* Sc₂STe₂ [Cm]: r²SCAN (remark: doubtful: the gap is so narrow that the bands may be inverted) hole mass (harmonic mean over directions) 0.410 m_e
* Cu₂CdSiS₂Se₂ [Fmm2]: OFR2 mean electron mass 0.15 m_e